Computed values

When an O atom (bonded to 1 In, 1 Ga and 2 Zn; 3.64 Å from the defect) at interstitial H (charge -1; as a hydroxyl; nearest metals Ga at 2.4 Å, In at 2.6 Å, In at 2.6 Å, Zn at 3.0 Å and Ga at 3.2 Å) in melt-quenched amorphous InGaZnO4 (quench rate 270 K/ps) is calculated with r²SCAN (remark: not checked against measurements; a learned potential made the glass; it may ionize in a larger cell; metals trap two of the electrons, and in HSE06 such forms are almost never as stable as charge +1; includes a lasting rearrangement of the glass; without the cell's charged background, about 0.2 eV higher per unit of positive charge; with the core hole its sign may differ), the initial-state oxygen 1s core-electron binding energy minus its mean value in the film without defects is 0.12 eV and the change in the atom's initial-state O 1s binding energy on introducing the defect is 0.16 eV.